Simulation summary

Calculations on HfO2: polar orthorhombic HfO2 with 1 Al, 1 La and 1 O added, and 2 Hf removed, in charge state −2, structure 2d4c80 with PBEsol yield an E − E_initial of -0.08 eV.
Calculations on Si: the Si(001) surface with 1 As, 2 B and 2 H added, structure ba2686 with PBEsol yield an E − E_initial of -2.80 eV.
With PBEsol, we obtain for MoS2: monolayer MoS2 with 1 Mo and 3 Si added, structure 748e3c an E − E_initial of 1.85 eV.
With PBEsol, we obtain for InP: InP with 2 C and 2 O added, and 1 In and 1 P removed, in charge state −2, structure 5bdcf9 an E − E_initial of -3.12 eV.
With DFT (r2SCAN), we obtain for SiO2: α-quartz with 1 O and 3 H added, and 1 Si removed, structure 5003ff an E − E_initial of -0.28 eV.
Calculations on TiN: the TiN(001) surface with 1 C, 1 O and 2 H added, and 1 Ti removed, structure abe840 with PBEsol yield an E − E_initial of -0.47 eV.
Calculations on MgO: MgO with 2 B and 1 N added, and 1 Mg and 1 O removed, in charge state +1, structure a4c6ec with PBEsol yield an E − E_initial of -0.43 eV.
Calculations on GaN: GaN with 1 O and 3 H added, and 1 Ga and 1 N removed, in charge state +1, structure 6a06c5 with DFT (r2SCAN) yield an E − E_initial of -3.39 eV.
Calculations on AlN: AlN with 1 C and 2 O added, and 2 N removed, structure 8cc76c with PBEsol yield an E − E_initial of 0.33 eV.
With PBEsol, we obtain for SiC: 4H-SiC with 1 N and 1 H added, structure 735f0d an E − E_initial of -0.59 eV.
Calculations on ZrO2: monoclinic ZrO2 with 1 C and 1 Y added, and 1 Zr removed, in charge state −1, structure be8027 with PBEsol yield an E − E_initial of -0.29 eV.
Calculations on Ge: the Ge(001) surface with 1 O, 2 P and 2 H added, structure ecec07 with DFT (r2SCAN) yield an E − E_initial of -3.70 eV.
Calculations on Cu: the Cu(111) surface with 1 O and 1 Si added, structure f54505 with PBEsol yield an E − E_initial of 0.87 eV.